formula & space group & method & calculated band gap [eV] \\
\hline
trigonal ordered Si0.5Ge0.5S2 & P-3m1, #164 & HSE & 1.3 \\